Simulation summary

## AlAs [F4̄3m, No. 216], copper interstitial at the Al-core 90-degree Shockley partial, Burgers vector 1/6⟨112⟩, line along ⟨110⟩, glide plane (111), core structure: glide set, with the double-period reconstruction, one defect per 16.1 Å of line
HSE06 on r2SCAN geometries results
remark: not checked against measurements
ground-state charge of the core-segregated defect with EF at the middle of the band gap: 1 e
equilibrium charge state q in the bulk for EF = E_VBM + Eg/2: 1 e

## AlSb [F4̄3m, No. 216], Cd substituting for Al at the Sb core of a 90° Shockley partial, Burgers vector 1/6⟨112⟩, line along ⟨110⟩, glide plane (111), core structure: glide set, with the double-period reconstruction, one defect per 17.5 Å of line
HSE06 on r2SCAN geometries results
remark: not checked against measurements
ground-state charge of the core-segregated defect with EF at the middle of the band gap: -1 e
equilibrium charge state q in the bulk for EF = E_VBM + Eg/2: -1 e

## interstitial Na in amorphous HfO₂, Fermi level at mid-gap
DD-PBE0 on r2SCAN geometries results
remark: not checked against measurements; a learned potential made the glass
most stable charge state: 1 e

## extra rhodium atom in a bond-switched, ordinary-density glassy SiO₂ model, Fermi level at mid-gap
HSE06 on r2SCAN geometries results
remark: not checked against measurements; the glass is a bond-switching model
most stable charge state: 1 e

## Si [Fd-3m], Al on Si's site at the perfect 60° dislocation, Burgers vector 1/2⟨110⟩, line along ⟨110⟩, glide plane (111), core structure: glide set, with a 5/7 ring and its core atoms paired along the line, one defect per 15.4 Å of line
HSE06 on r2SCAN geometries results
remark: not checked against measurements
ground-state charge of the core-segregated defect with EF at the middle of the band gap: -1 e
equilibrium charge state q in the bulk for EF = E_VBM + Eg/2: -1 e

## an extra W atom in amorphous SiO2, Fermi level at mid-gap
DD-PBE0 on r2SCAN geometries results
remark: not checked against measurements; a learned potential made the glass; no lower charge was tried; this method may prefer other sites
most stable charge state: 1 e

## GaAs [F4̄3m, No. 216], B substituting for Ga at the Ga-core 60° perfect dislocation, Burgers vector 1/2⟨110⟩, line along ⟨110⟩, glide plane (111), core structure: glide set, with a 5/7 ring and a single period, one defect per 16.0 Å of line
HSE06 on r2SCAN geometries results
remark: not checked against measurements
ground-state charge of the core-segregated defect with EF at the middle of the band gap: 0.00 e
equilibrium charge state q in the bulk for EF = E_VBM + Eg/2: 0.00 e

## GaN [P6₃mc, No. 186], oxygen on the nitrogen sublattice at a threading edge dislocation with b = 1/3⟨11-20⟩, Burgers vector 1/3⟨11-20⟩, line along [0001], glide plane (1-100), core structure: 8 ring, one defect per 10.4 Å of line
HSE06 on r2SCAN geometries results
remark: not checked against measurements
ground-state charge of the core-segregated defect with EF at the middle of the band gap: 1 e
equilibrium charge state q in the bulk for EF = E_VBM + Eg/2: 1 e
charge transition level ε(+1/-1) at the dislocation core, relative to the bulk VBM: 2.00 eV

## interstitial In in amorphous Zr₂Al₂O₇, Fermi level at mid-gap
HSE06 on r2SCAN geometries results
remark: not checked against measurements; a learned potential made the glass
most stable charge state: 3 e

## InP [F-43m], As on In's site at the In core of the 30° Shockley partial, Burgers vector 1/6⟨112⟩, line along ⟨110⟩, glide plane (111), core structure: glide set, with its core atoms paired along the line, one defect per 16.7 Å of line
HSE06 on r2SCAN geometries results
remark: not checked against measurements
most stable charge state at the dislocation core with the Fermi level 65% of the way up the gap: 2 e
most stable charge state in the bulk with the Fermi level 65% of the way up the gap: 1 e
bulk defect level (+2/+1) above Ev: 0.63 eV
bulk defect level (+1/0) above Ev: 0.91 eV

## interstitial Pd in amorphous HfO₂, Fermi level at mid-gap
r2SCAN+rVV10 on r2SCAN geometries results
remark: not checked against measurements; a learned potential made the glass
most stable charge state: 0.00 e

## GaP [F4̄3m, No. 216], As substituting for Ga at the P core of a 30° Shockley partial, Burgers vector 1/6⟨112⟩, line along ⟨110⟩, glide plane (111), core structure: glide set, with its core atoms paired along the line, one defect per 15.4 Å of line
HSE06 on r2SCAN geometries results
remark: not checked against measurements
ground-state charge of the core-segregated defect with EF at the middle of the band gap: 0.00 e
equilibrium charge state q in the bulk for EF = E_VBM + Eg/2: 1 e
bulk defect level (+2/+1) above Ev: 0.80 eV
bulk defect level (+1/0) above Ev: 1.19 eV
bulk defect level (0/-1) above Ev: 2.19 eV

## interstitial Mg in amorphous Si₄O₅N₂, Fermi level at mid-gap
DD-PBE0 on r2SCAN geometries results
remark: not checked against measurements; a learned potential made the glass; no lower charge was tried; this method may prefer other sites
most stable charge state: 0.00 e

## SiC [P63mc], interstitial N at the Si core of the basal 90° Shockley partial, 4H polytype, Burgers vector 1/3⟨1-100⟩, line along ⟨11-20⟩, glide plane (0001), core structure: glide set, with the double-period reconstruction, one defect per 12.3 Å of line
HSE06 on r2SCAN geometries results
remark: not checked against measurements
ground-state charge of the core-segregated defect with EF at the middle of the band gap: 1 e
equilibrium charge state q in the bulk for EF = E_VBM + Eg/2: 0.00 e
charge transition level ε(+2/+1) at the dislocation core, relative to the bulk VBM: 0.65 eV
charge transition level ε(+1/-1) at the dislocation core, relative to the bulk VBM: 1.96 eV
bulk defect level (+3/+1) above Ev: 0.67 eV
bulk defect level (+1/0) above Ev: 0.96 eV

## an extra Sn atom in amorphous La2O3, Fermi level at mid-gap
PBEsol on r2SCAN geometries results
remark: not checked against measurements; a learned potential made the glass; this method may prefer other sites
most stable charge state: 2 e